Computed values

[HSE06] Ta2WB4 [Immm]: ΔH_f = -0.60 eV/atom
[r2SCAN+D3(BJ)] ZnN2F2 [C2/m], at 1 GPa: calculated electronic band gap = 5.63 eV
[r²SCAN] MgO [Fm-3m], +3% shear strain between [001] and [110]: E(ε) − E(0) = 4.089 meV/atom, shear stress = 4.701 GPa
[r²SCAN] Li2CaThTe4 [P2/m]: wavenumber of the lowest-lying optical phonon at the Brillouin zone centre (negative if imaginary) = 49.33 cm^-1, mean high-frequency relative permittivity = 6.832, static refractive index n(0) averaged over directions = 2.614
[AM05] LiSr2AgO4 [P4/mmm], uniaxially strained by -1.5% along [001] (remark: without LO-TO splitting): ω_max(Γ) = 566 cm^-1
[r²SCAN] Ir2Cd3 [P-3m1] (remark: without LO-TO splitting): ω_max(Γ) = 216 cm^-1
[r²SCAN] MgCdSeTe [R3m], at 3 GPa: calculated E_g (direct) = 1.636 eV
[r²SCAN] SrCuP [P-6m2]: density of states within about 0.2 eV of the Fermi energy = 0.188 states/eV per atom, ⟨v_F⟩ = 3.253 10⁵ m/s, Voigt–Reuss–Hill shear modulus = 49.69 GPa, Young's modulus (Voigt–Reuss–Hill average) = 121.2 GPa, C11 = 162.9 GPa, C12 = 41.48 GPa